Mg5MnI12 in C2/m; r2SCAN+U+rVV10; n(Mn 3d) per atom summed over filled states 5.3; centre of gravity of the occupied Mn 3d states with respect to the top of the valence band -3.65 eV; n(I 5p) per atom summed over filled states 5.6; centre of gravity of the occupied I 5p states with respect to the top of the valence band -1.70 eV